Computed values

r2SCAN+rVV10 predicts that the band of the antisymmetric C-H stretch of CH3 bonded to Si (6 modes per cell) at the reacting site after the step N-H* + SiMe3(NMe2) → N-SiMe3* + HNMe2 on α-cristobalite SiO2(101) with a surface NH2 density of 4.9 nm⁻² (1.6 nm² cell) (remark: not checked against measurements; one of several forms of this termination; the product may have lower forms) has an IR intensity per cell with the field normal to the surface of 23 km/mol.
GGA-PBEsol gives the band of the bend of NH bonded to two Si (mixed with the umbrella of CH3 bonded to Si; one mode per cell) at the reacting site after the step N-H* + SiMe3(NMe2) → N-SiMe2(NMe2)* + CH4 on NH2/NH-terminated β-Si3N4(0001) (6.0 NH2 nm⁻², 6.0 NH nm⁻²) (1.5 nm² cell) (remark: not checked against measurements; the product may have lower forms; rough, from few k-points) a total in-plane IR intensity per cell (both components added) of 52 km/mol.